Simulation summary

When a surface In atom (bonded to 3 P, and to Si of the adsorbate; 0.2 Å below the adsorbate-free surface's top heavy atom) beside the adsorbed product of the step Si2Cl6 → SiCl3* + SiCl3* (SiCl3 = trichlorosilyl) on clean (110) surface of InP (adsorbed at an areal density of 0.68/nm²) is calculated with HSE06 ΔSCF on r2SCAN+rVV10 geometries (remark: its lab check passed, but had no case like this; the product may have lower forms), the In 3d5/2 core-level shift with respect to the substrate line is 0.10 eV.